Computed values

formula  symmetry  case  theory  remark  surface energy σ [J m-2]
TaCo(010) slab  Cmcm  8.3 Å thin film  HSE  doubtful: it includes the strain energy of another functional's geometry  2.96
InAl4PAs4(010) slab  Cm  8.1 Å thin film  LDA  doubtful: it includes the strain energy of another functional's geometry  0.87